Simulation summary

[rev-vdW-DF2] CH3 overlayer on Ru(10-11), supercell area of 0.93 nm²: adsorption energy per adsorbate averaged over the adlayer, 1.1 per square nanometre, negative if bound = -2.65 eV, adsorption energy per adsorbate averaged over the adlayer, 3.2 per square nanometre, negative if bound = -2.63 eV, adsorption energy per adsorbate averaged over the adlayer, 5.4 per square nanometre, negative if bound = -2.45 eV, adsorption energy per adsorbate averaged over the adlayer, 7.6 per square nanometre, negative if bound = -2.28 eV, adsorption energy per adsorbate averaged over the adlayer, 8.6 per square nanometre, negative if bound = -2.18 eV, adsorption energy per adsorbate averaged over the adlayer, 9.7 per square nanometre, negative if bound = -2.12 eV
[RPBE//rev-vdW-DF2] CO overlayer on Mo(321), supercell area of 1.11 nm² (remark: the surface itself rearranges; at best metastable in rev-vdW-DF2): adsorption energy per adsorbate averaged over the adlayer, 17.1 per square nanometre, negative if bound = -0.79 eV